r²SCAN predicts that vanadium (V, which isn't a vacancy) on Ga's site in CuAu-ordered GaAlAs2 (P-4m2) (an ordered alloy) has a Bader charge of the V atom (defect charge 0) of 1.24 e and a Bader charge of the V atom (defect charge -1) of 1.12 e.